DFT results

Q: What does r2SCAN give for AcAs (Fm-3m, No. 225) (temperature: 600, carriers: holes, doping: 19)?
A: The μ_h (AMSET, 600 K, second-best axis) is 32 cm²/(V s), the Fröhlich scattering fraction for holes in the impurity-free crystal at 600 K is 94 %, the intrinsic hole–polar-phonon scattering rate at 600 K is 143.1 per ps, the AMSET-calculated mobility at 600 K for a hole concentration of 10¹⁹ cm⁻³ is 31 cm²/(V s), the σ (p = 10¹⁹ cm⁻³, 600 K, AMSET) is 86 S/cm and the maximum p-type power factor along the best axis at 600 K from AMSET is 26.9 μW/(cm K²).

Task: estimate the r2SCAN result for Tl2GeS3 (P-1) (temperature: 600, carriers: holes, doping: 19).
Answer: μ_h (AMSET, 600 K, second-best axis) 2 cm²/(V s), Fröhlich scattering fraction for holes in the impurity-free crystal at 600 K 97 %, intrinsic hole–polar-phonon scattering rate at 600 K 558.6 per ps, AMSET-calculated mobility at 600 K for a hole concentration of 10¹⁹ cm⁻³ 2 cm²/(V s), σ (p = 10¹⁹ cm⁻³, 600 K, AMSET) 4 S/cm and maximum p-type power factor along the best axis at 600 K from AMSET 8.5 μW/(cm K²)

Task: estimate the r2SCAN result for In2Sr3P4 (Pnnm, No. 58) (temperature: 600, carriers: holes, doping: 19).
Answer: μ_h (AMSET, 600 K, second-best axis) 10 cm²/(V s), Fröhlich scattering fraction for holes in the impurity-free crystal at 600 K 97 %, intrinsic hole–polar-phonon scattering rate at 600 K 181.4 per ps, AMSET-calculated mobility at 600 K for a hole concentration of 10¹⁹ cm⁻³ 12 cm²/(V s), σ (p = 10¹⁹ cm⁻³, 600 K, AMSET) 20 S/cm and maximum p-type power factor along the best axis at 600 K from AMSET 9.0 μW/(cm K²)

Task: estimate the r2SCAN result for Zn2SnO4 (P4122) (temperature: 600, carriers: holes, doping: 19).
Answer: μ_h (AMSET, 600 K, second-best axis) 1 cm²/(V s), Fröhlich scattering fraction for holes in the impurity-free crystal at 600 K 96 %, intrinsic hole–polar-phonon scattering rate at 600 K 358.4 per ps, AMSET-calculated mobility at 600 K for a hole concentration of 10¹⁹ cm⁻³ 1 cm²/(V s), σ (p = 10¹⁹ cm⁻³, 600 K, AMSET) 1 S/cm and maximum p-type power factor along the best axis at 600 K from AMSET 6.0 μW/(cm K²)